## clean rutile GeO2 (110) surface, ordered monolayer of the thiol C6H6S (R-SH → RS* + H*, R = phenyl, H* on a surface anion)
r2SCAN+rVV10 on rev-vdW-DF2 geometries results
remark: not checked against measurements; sensitive to the slab's thickness; a small difference, which magnifies errors; at one density or more, not every molecule is bonded to the surface; at one density or more, protons moved, so the layer isn't quite the equation's product
energy change per molecule added on taking the packing density from 3.74 to 4.20 per nm² (negative if energy is released): -1.1 eV

## bare CoSi2(111), ending in a Si-Co-Si trilayer, ordered monolayer of the carboxylic acid C5H10O2 (R-COOH → RCOO* + ½ H2, R = butyl)
optB88-vdW on rev-vdW-DF2 geometries results
remark: not checked against measurements; a small difference, which magnifies errors; at one density or more, includes a rearrangement of the surface
energy change per molecule added on taking the packing density from 4.10 to 5.47 per nm² (negative if energy is released): 0.5 eV

## bare Ag(111), ordered monolayer of the phosphonic acid C4H11O3P (R-PO(OH)2 → RPO3* + H2, R = butyl)
optB88-vdW on rev-vdW-DF2 geometries results
remark: not checked against measurements; a small difference, which magnifies errors
energy change per molecule added on taking the packing density from 3.47 to 3.97 per nm² (negative if energy is released): 1.3 eV
energy change per molecule added on taking the packing density from 3.97 to 4.63 per nm² (negative if energy is released): 0.6 eV

## clean rutile TiO2 (110) surface, ordered monolayer of the amine C10H6F17N (R-NH2 → RNH2*, R = 1H,1H,2H,2H-perfluorodecyl)
r2SCAN+rVV10 on rev-vdW-DF2 geometries results
remark: not checked against measurements; sensitive to the slab's thickness; a small difference, which magnifies errors
energy change per molecule added on taking the packing density from 2.09 to 2.61 per nm² (negative if energy is released): -2.3 eV
energy change per molecule added on taking the packing density from 2.61 to 3.49 per nm² (negative if energy is released): -1.4 eV

## H-passivated Ge(111) surface with one H per top-layer Ge, ordered monolayer of the alkene C6H12 (Ge-H* + R-CH=CH2 → Ge-CH2CH2R*, R = butyl)
optB88-vdW on rev-vdW-DF2 geometries results
remark: not checked against measurements; a small difference, which magnifies errors
energy change per molecule added on taking the packing density from 3.61 to 4.81 per nm² (negative if energy is released): -1.9 eV

## bare WC(0001), ending in W, ordered monolayer of the amine C12H27N (R-NH2 → RNH2*, R = dodecyl)
rev-vdW-DF2 results
remark: not checked against measurements; a small difference, which magnifies errors
energy change per molecule added on taking the packing density from 3.90 to 4.55 per nm² (negative if energy is released): -2.0 eV
energy change per molecule added on taking the packing density from 4.55 to 5.47 per nm² (negative if energy is released): -1.3 eV

## bare Al(111) surface, ordered monolayer of the phosphonic acid C18H39O3P (R-PO(OH)2 → RPO3* + H2, R = octadecyl)
optB88-vdW on rev-vdW-DF2 geometries results
remark: not checked against measurements; a thicker slab binds a little more weakly; a small difference, which magnifies errors
energy change per molecule added on taking the packing density from 3.63 to 4.15 per nm² (negative if energy is released): -5.8 eV